Simulation summary

When Bi8Fe5Cr3O24 (space group P1) is calculated with r2SCAN+U, at 0 K, by one route, the spontaneous polarization Ps is 94.6 μC/cm2.
When CoTiO3 (space group R3c) is calculated with r2SCAN, at 0 K, by one route, the spontaneous polarization Ps is 106.1 μC/cm2.
We ran r2SCAN+rVV10, at 0 K, by one route on CuInSn2S4 (space group P21, No. 4) and found that its spontaneous polarization Ps is 55.6 μC/cm2.